DFT results

According to PET-MAD-S 1.6 (machine-learned potential), ZrPdGe (space group No. 186) (remark: without LO-TO splitting) has a highest optical phonon frequency at Γ of 234 cm⁻¹.

According to PBEsol, ZnRhCuSi (space group No. 216) (remark: without LO-TO splitting) has a highest optical phonon frequency at Γ of 259 cm⁻¹.

At the PBEsol level, ZnAlPSe (space group R3m) (+2.4% biaxial strain in the (0001) plane, other dimensions held) (remark: without LO-TO splitting) shows a highest optical phonon frequency at Γ of 404 cm⁻¹.

According to r²SCAN, cadmium silicon diphosphide (CdSiP$_2$) (space group No. 122) (biaxially strained by -1% in the (100) plane) (remark: without LO-TO splitting) has a highest optical phonon frequency at Γ of 487 cm⁻¹.

At the vdW-DF-C09 level, LaH$_2$I (space group No. 166) (+4.5% shear deformation between [11$\bar{2}$0] and [1$\bar{1}$00]) (remark: without LO-TO splitting) shows a highest optical phonon frequency at Γ of 1103 cm⁻¹.

According to HSE06, Ag$_3$Ga (space group No. 221) (biaxially strained by -0.8% in the (111) plane) (remark: without LO-TO splitting) has a highest optical phonon frequency at Γ of 162 cm⁻¹.

At the PBEsol level, Co$_2$Zn$_2$Ge (space group No. 164) (uniaxial [11$\bar{2}$0] strain of -2.4%) (remark: without LO-TO splitting) shows a highest optical phonon frequency at Γ of 312 cm⁻¹.

At the PBEsol level, MgGa2S4 (space group P-42m) (remark: without LO-TO splitting) shows a highest optical phonon frequency at Γ of 357 cm⁻¹.

According to r²SCAN, B$_7$N$_2$P$_4$As (space group No. 160) (remark: without LO-TO splitting) has a highest optical phonon frequency at Γ of 1005 cm⁻¹.

At the EAM (force field) level, Zr$_2$AgAl (space group No. 123) (uniaxial [110] strain of +1%) (remark: without LO-TO splitting) shows a highest optical phonon frequency at Γ of 233 cm⁻¹.

According to MACE-MPA-0 (machine-learned potential), Ca$_6$InGaO$_2$ (space group No. 225) (pressure: 2 GPa) (remark: without LO-TO splitting) has a highest optical phonon frequency at Γ of 311 cm⁻¹.

At the PBEsol level, V$_2$CuS$_4$ (space group No. 44) (remark: without LO-TO splitting) shows a highest optical phonon frequency at Γ of 519 cm⁻¹.

According to r²SCAN, MnRhPtZn (space group No. 216) (remark: without LO-TO splitting) has a highest optical phonon frequency at Γ of 233 cm⁻¹.

At the HSE06 level, Hf$_2$MnAu (space group No. 123) (remark: without LO-TO splitting) shows a highest optical phonon frequency at Γ of 243 cm⁻¹.

According to r²SCAN, Sr$_6$ZrO$_8$ (space group No. 225) (pressure: 2 GPa) (remark: without LO-TO splitting) has a highest optical phonon frequency at Γ of 577 cm⁻¹.

At the PET-OMAD-S+D3(BJ) (machine-learned potential) level, Swarts reagent (SbF$_3$) (space group No. 40) (remark: without LO-TO splitting) shows a highest optical phonon frequency at Γ of 536 cm⁻¹.

According to PBEsol, NaAgF$_6$ (space group No. 148) (uniaxial [1$\bar{1}$00] strain of +2%) (remark: without LO-TO splitting) has a highest optical phonon frequency at Γ of 622 cm⁻¹.

At the PBEsol level, Zr$_2$SiGeO$_8$ (space group No. 119) (biaxially strained by -1% in the (110) plane) (remark: without LO-TO splitting) shows a highest optical phonon frequency at Γ of 971 cm⁻¹.

At the PET-OMat-S (machine-learned potential) level, ordered Mg$_{0.5}$Hg$_{0.5}$Te (space group No. 122) (remark: without LO-TO splitting) shows a highest optical phonon frequency at Γ of 243 cm⁻¹.

According to r2SCAN+D3(BJ), HSbS$_2$ (space group No. 12) (+2.4% (010) biaxial strain, out-of-plane dimension fixed) (remark: without LO-TO splitting) has a highest optical phonon frequency at Γ of 2610 cm⁻¹.

According to PBEsol, Cd$_2$Hg$_2$ZnSe$_5$ (space group No. 160) (biaxially strained by -1.2% in the (10$\bar{1}$0) plane) (remark: without LO-TO splitting) has a highest optical phonon frequency at Γ of 220 cm⁻¹.

At the r²SCAN level, Mg$_3$SnO (space group No. 221) (in the Mg$_3$GeO lattice) (remark: without LO-TO splitting) shows a highest optical phonon frequency at Γ of 429 cm⁻¹.

According to SevenNet-0 (machine-learned potential), LaZnSn$_2$ (space group No. 129) (in the YZnSn$_2$ lattice) (remark: without LO-TO splitting) has a highest optical phonon frequency at Γ of 157 cm⁻¹.

According to EAM (force field), MoFe$_3$ (space group No. 139) (remark: doubtful: it relaxed to a cell whose proportions differ from the given one's by over 8%; without LO-TO splitting) has a highest optical phonon frequency at Γ of 272 cm⁻¹.

According to rVV10, CdGe$_2$Cl$_6$ (space group No. 12) (remark: without LO-TO splitting) has a highest optical phonon frequency at Γ of 238 cm⁻¹.

At the MACE-MPA-0 (machine-learned potential) level, ZrAgPdAu (space group No. 47) (remark: without LO-TO splitting) shows a highest optical phonon frequency at Γ of 152 cm⁻¹.

According to HSE06, NbZn (space group P4/mmm) (remark: without LO-TO splitting) has a highest optical phonon frequency at Γ of 248 cm⁻¹.

According to BEEF-vdW, chromium diarsenide (CrAs$_2$) (space group No. 187) (remark: without LO-TO splitting) has a highest optical phonon frequency at Γ of 325 cm⁻¹.

At the PET-OMAD-S+D3(BJ) (machine-learned potential) level, BaAgSeF (space group No. 129) (uniaxial [100] strain of +2%) (remark: without LO-TO splitting) shows a highest optical phonon frequency at Γ of 265 cm⁻¹.

At the HSE06+D3(BJ) level, TaNb2S6H3 (space group Cm) (on the lattice of TaNb2Se6H3) (remark: without LO-TO splitting) shows a highest optical phonon frequency at Γ of 1405 cm⁻¹.

At the r²SCAN level, Au$_5$Ag (space group No. 189) (+0.75% shear deformation between [0001] and [11$\bar{2}$0]) (remark: without LO-TO splitting) shows a highest optical phonon frequency at Γ of 143 cm⁻¹.

At the PBEsol level, Ru$_2$IrSi$_3$ (space group No. 123) (remark: without LO-TO splitting) shows a highest optical phonon frequency at Γ of 430 cm⁻¹.